| Formula | Space group | Functional | Average volume per atom [Å³ per atom] |
|---|---|---|---|
| ZrTa3Si4Te4 | I4mm | DFT (LDA) | 20.5 |